Simulation summary

* InAlAsSb (space group #25), (100) biaxial strain, ε = -2.4%: GW (G0W0@HSE06) calculated band gap 1.3 eV